Si-Si oxidation in Si(SiH3)F2-SiH3 (Si cluster model) by aqueous H2O2 + NH3 (3 further explicit waters, etchant at 1 mol/L, its parts already together, multistep oxidation) was studied in PBE0-D3(BJ)/SMD//B3LYP-D4 (remark: this method missed its lab check), where its Gibbs energy of the reactant complex relative to the separated reactants (25 °C) equals 24.7 kJ/mol, its Gibbs energy of the first transition state relative to the separated reactants (Si-O forms and H transfer, 25 °C) equals 24.5 kJ/mol, its Gibbs energy of the intermediate relative to the separated reactants (adduct, 25 °C) equals -6.1 kJ/mol, its Gibbs energy of the second transition state relative to the separated reactants (Si-O forms, Si-Si breaks and O-O breaks, 25 °C) equals 11.9 kJ/mol and its Gibbs energy of the product complex relative to the separated reactants (25 °C) equals -532.3 kJ/mol. Within r2SCAN-D4/SMD//B3LYP-D4, the aqueous cleavage of the Si-N bond of Si(NHSiH3)2F-NHSiH3 (a cluster model of silicon nitride) by HO2⁻ (keeping its O-O bond) (3 further explicit waters, etchant at 1 mol/L, associative path) (remark: this method missed its lab check) is found to have a Gibbs energy of the reactant complex relative to the separated reactants (25 °C) of 15.0 kJ/mol, a Gibbs energy of the first transition state relative to the separated reactants (Si-O forms, 25 °C) of 27.4 kJ/mol, a Gibbs energy of the first intermediate relative to the separated reactants (adduct, 25 °C) of -19.8 kJ/mol, a Gibbs energy of the second intermediate relative to the separated reactants (adduct, 25 °C) of 14.1 kJ/mol, a Gibbs energy of the third transition state relative to the separated reactants (Si-N breaks, 25 °C) of 17.5 kJ/mol and a Gibbs energy of the product complex relative to the separated reactants (25 °C) of -36.8 kJ/mol. the splitting of the silicon model compound SiH(SiH3)(OH)-SiH3 at the Si-Si bond by the OH⁻ anion in water (3 further explicit waters, etchant at 1 mol/L, associative path) was studied in DLPNO-CCSD(T)/CBS//B3LYP-D4 plus ωB97M-V/SMD solvation (remark: this method missed its lab check), where its Gibbs energy of the reactant complex relative to the separated reactants (25 °C) equals -17.6 kJ/mol, its Gibbs energy of the first transition state relative to the separated reactants (Si-O forms, 25 °C) equals 40.8 kJ/mol, its Gibbs energy of the first intermediate relative to the separated reactants (adduct, 25 °C) equals 19.2 kJ/mol, its Gibbs energy of the second transition state relative to the separated reactants (Si-Si breaks, 25 °C) equals 20.7 kJ/mol, its Gibbs energy of the second intermediate relative to the separated reactants (with the bond broken and a new group on the center, 25 °C) equals 1.0 kJ/mol and its Gibbs energy of the third transition state relative to the separated reactants (H transfer, 25 °C) equals 6.4 kJ/mol. Within r2SCAN-D4/SMD//B3LYP-D4, Si–C bond cleavage in the SiC or SiCO cluster model Si(CH2SiH3)2F-CH2SiH3 by HF2⁻ in aqueous solution (3 further explicit waters, etchant at 1 mol/L, direct path with no adduct) (remark: this method missed its lab check) is found to have a Gibbs energy of the reactant complex relative to the separated reactants (25 °C) of 24.8 kJ/mol, a Gibbs energy of the transition state relative to the separated reactants (Si-F forms, Si-C breaks and H transfer, 25 °C) of 145.8 kJ/mol and a Gibbs energy of the product complex relative to the separated reactants (25 °C) of -69.9 kJ/mol. Within ωB97M-V/C-PCM//B3LYP-D4, the Ti-N bond-breaking reaction in wet etching of an oxidized titanium nitride surface (modeled as the cluster Ti(OH)3-NH2) by aqueous HCl (3 further explicit waters, etchant at 1 mol/L, its parts already together, a path on which the metal first binds the new group) (remark: this method missed its lab check; includes the metal's uptake of water; the metal may hold too few waters) is found to have a Gibbs energy of the reactant complex relative to the separated reactants (25 °C) of -67.7 kJ/mol, a Gibbs energy of the first transition state relative to the separated reactants (Ti-Cl forms, 25 °C) of 45.5 kJ/mol, a Gibbs energy of the first intermediate relative to the separated reactants (with the bond whole and a new group other than water on the metal, 25 °C) of 28.3 kJ/mol, a Gibbs energy of the second transition state relative to the separated reactants (2 H transfers, 25 °C) of 40.8 kJ/mol, a Gibbs energy of the second intermediate relative to the separated reactants (with the bond whole and a new group other than water on the metal, 25 °C) of -67.4 kJ/mol and a Gibbs energy of the third transition state relative to the separated reactants (Ti-N breaks, 25 °C) of -28.0 kJ/mol. Within LC-ωPBE-D3(BJ)/SMD//B3LYP-D4, the aqueous oxidation of the Si-H bond of SiH(SiH3)2-H (a cluster model of silicon) by H2O2 with HCl (3 further explicit waters, etchant at 1 mol/L, its parts already together, one-step oxidation) (remark: this method missed its lab check) is found to have a Gibbs energy of the reactant complex relative to the separated reactants (25 °C) of 31.7 kJ/mol, a Gibbs energy of the transition state relative to the separated reactants (Si-O forms, H-O forms, Si-H breaks, O-O breaks and H transfer, 25 °C) of 161.5 kJ/mol and a Gibbs energy of the product complex relative to the separated reactants (25 °C) of -400.1 kJ/mol. the aqueous-phase oxidation of GeH(OH)2-SiH3 (a model cluster for SiGe) with H2O2 at the Ge-Si bond (3 further explicit waters, etchant at 1 mol/L, multistep oxidation) was studied in ωB97M-V/SMD//B3LYP-D4 (remark: this method missed its lab check), where its Gibbs energy of the reactant complex relative to the separated reactants (25 °C) equals 20.8 kJ/mol, its Gibbs energy of the first intermediate relative to the separated reactants (with the bond whole, 25 °C) equals 82.2 kJ/mol, its Gibbs energy of the second transition state relative to the separated reactants (Ge-Si breaks and H transfer, 25 °C) equals 87.9 kJ/mol, its Gibbs energy of the second intermediate relative to the separated reactants (with the bond broken and nothing in its place, 25 °C) equals 27.2 kJ/mol, its Gibbs energy of the third intermediate relative to the separated reactants (with the bond broken and nothing in its place, 25 °C) equals 33.8 kJ/mol and its Gibbs energy of the fourth transition state relative to the separated reactants (Si-O breaks and 3 H transfers, 25 °C) equals 58.2 kJ/mol. Within ωB97M-V/SMD//B3LYP-D4, the aqueous cleavage of the Si-O bond of Si(CH3)2(CH2OC(O)(C(CH3)(=CH2)))-OCH2CH3 by acid hydrolysis with H3O⁺ (3 further explicit waters, etchant at 1 mol/L, associative path) (remark: this method missed its lab check) is found to have a Gibbs energy of the reactant complex relative to the separated reactants (25 °C) of 20.4 kJ/mol, a Gibbs energy of the first transition state relative to the separated reactants (Si-O forms and H transfer, 25 °C) of 63.5 kJ/mol, a Gibbs energy of the intermediate relative to the separated reactants (adduct, 25 °C) of 50.4 kJ/mol, a Gibbs energy of the second transition state relative to the separated reactants (Si-O breaks and H transfer, 25 °C) of 64.2 kJ/mol and a Gibbs energy of the product complex relative to the separated reactants (25 °C) of 18.3 kJ/mol. Si–C bond cleavage in the SiC or SiCO cluster model Si(CH2SiH3)F2-CH2SiH3 by OH⁻ in aqueous solution (3 further explicit waters, etchant at 1 mol/L, associative path) was studied in PBE0-D3(BJ)/SMD//B3LYP-D4 (remark: this method missed its lab check), where its Gibbs energy of the reactant complex relative to the separated reactants (25 °C) equals 31.3 kJ/mol, its Gibbs energy of the first transition state relative to the separated reactants (Si-O forms and H transfer, 25 °C) equals 48.0 kJ/mol, its Gibbs energy of the intermediate relative to the separated reactants (adduct, 25 °C) equals -14.6 kJ/mol, its Gibbs energy of the second transition state relative to the separated reactants (Si-C breaks and H transfer, 25 °C) equals 99.8 kJ/mol and its Gibbs energy of the product complex relative to the separated reactants (25 °C) equals -96.6 kJ/mol. Si-Si scission by H2O(l) (Si model cluster: SiH2(OH)-Si(SiH3)3) (3 further explicit waters, in pure water, direct path with no adduct) was studied in PBE0-D3(BJ)/SMD//B3LYP-D4 (remark: this method missed its lab check), where its Gibbs energy of the reactant complex relative to the separated reactants (25 °C) equals 7.3 kJ/mol, its Gibbs energy of the first transition state relative to the separated reactants (Si-O forms, Si-Si breaks and H transfer, 25 °C) equals 74.3 kJ/mol, its Gibbs energy of the intermediate relative to the separated reactants (with the bond broken and a new group on the center, 25 °C) equals 43.1 kJ/mol and its Gibbs energy of the product complex relative to the separated reactants (25 °C) equals -54.1 kJ/mol. the aqueous cleavage of the Ge-F bond of [GeF5-F]²⁻ by OH⁻ (3 further explicit waters, etchant at 1 mol/L, dissociative path) was studied in ωB97M-V/C-PCM//B3LYP-D4 (remark: this method missed its lab check; continuum solvation is poor at so high a charge), where its Gibbs energy of the reactant complex relative to the separated reactants (25 °C) equals 36.7 kJ/mol, its Gibbs energy of the intermediate relative to the separated reactants (with the bond broken and nothing in its place, 25 °C) equals 153.1 kJ/mol and its Gibbs energy of the product complex relative to the separated reactants (25 °C) equals 4.8 kJ/mol. Within ωB97M-V/SMD//B3LYP-D4, the aqueous cleavage of the Si-Si bond of SiH2F-SiH3 (a cluster model of silicon) by HF2⁻ (3 further explicit waters, etchant at 1 mol/L, associative path) (remark: this method missed its lab check) is found to have a Gibbs energy of the reactant complex relative to the separated reactants (25 °C) of 23.6 kJ/mol, a Gibbs energy of the first intermediate relative to the separated reactants (adduct, 25 °C) of 6.3 kJ/mol, a Gibbs energy of the second transition state relative to the separated reactants (Si-Si breaks, 25 °C) of 65.8 kJ/mol, a Gibbs energy of the second intermediate relative to the separated reactants (with the bond broken and a new group on the center, 25 °C) of 57.0 kJ/mol, a Gibbs energy of the third intermediate relative to the separated reactants (with the bond broken and a new group on the center, 25 °C) of 41.4 kJ/mol and a Gibbs energy of the product complex relative to the separated reactants (25 °C) of -124.2 kJ/mol. Within DLPNO-CCSD(T)/CBS//B3LYP-D4 plus ωB97M-V/SMD solvation, Ge-Si bond breaking by F⁻(aq) in SiGe modeled as a Ge(SiH3)(OH)2-SiH3 cluster (1 further explicit water, etchant at 1 mol/L, associative path) (remark: this method missed its lab check; with so few waters the separated reactants lie too high, so the etchant seems too reactive) is found to have a Gibbs energy of the reactant complex relative to the separated reactants (25 °C) of -2.8 kJ/mol, a Gibbs energy of the first transition state relative to the separated reactants (Ge-F forms, 25 °C) of 11.9 kJ/mol, a Gibbs energy of the first intermediate relative to the separated reactants (adduct, 25 °C) of 2.6 kJ/mol, a Gibbs energy of the second transition state relative to the separated reactants (Ge-Si breaks, 25 °C) of 91.5 kJ/mol, a Gibbs energy of the second intermediate relative to the separated reactants (with the bond broken and a new group on the center, 25 °C) of 85.4 kJ/mol and a Gibbs energy of the third transition state relative to the separated reactants (H transfer, 25 °C) of 91.8 kJ/mol. Within ωB97M-V/SMD//B3LYP-D4, the aqueous cleavage of the Sn-O bond of Sn(OH)2F-OSn(OH)3 (a cluster model of SnO2) by water (3 further explicit waters, in pure water, hydrolysis) (remark: this method missed its lab check; includes the metal's uptake of water; the metal may hold too few waters; forms with a further bridge, which can be much lower, were left out) is found to have a Gibbs energy of the reactant complex relative to the separated reactants (25 °C) of -110.8 kJ/mol, a Gibbs energy of the transition state relative to the separated reactants (Sn-O breaks, 25 °C) of -66.4 kJ/mol and a Gibbs energy of the product complex relative to the separated reactants (25 °C) of -78.2 kJ/mol. Within r2SCAN-D4/SMD//B3LYP-D4, the aqueous oxidation of the Si-Si bond of SiH(SiH3)2-SiH3 (a cluster model of silicon) by H2O2 with F⁻ (3 further explicit waters, etchant at 1 mol/L, its parts already together, multistep oxidation) (remark: this method missed its lab check) is found to have a Gibbs energy of the reactant complex relative to the separated reactants (25 °C) of 22.8 kJ/mol, a Gibbs energy of the intermediate relative to the separated reactants (with the bond whole, 25 °C) of 65.1 kJ/mol, a Gibbs energy of the second transition state relative to the separated reactants (Si-O forms, Si-Si breaks, O-O breaks and H transfer, 25 °C) of 62.8 kJ/mol and a Gibbs energy of the product complex relative to the separated reactants (25 °C) of -448.4 kJ/mol. Within DLPNO-CCSD(T)/CBS//B3LYP-D4 plus ωB97M-V/SMD solvation, the combined attack of HF(aq) and H3O⁺(aq) that cleaves the Si–N bond in silicon nitride modeled as the cluster SiF3-NHSiH3 (3 further explicit waters, etchant at 1 mol/L, its parts already together, associative path) (remark: this method missed its lab check) is found to have a Gibbs energy of the reactant complex relative to the separated reactants (25 °C) of 28.0 kJ/mol, a Gibbs energy of the first intermediate relative to the separated reactants (adduct, 25 °C) of 28.4 kJ/mol and a Gibbs energy of the second intermediate relative to the separated reactants (adduct, 25 °C) of -29.9 kJ/mol.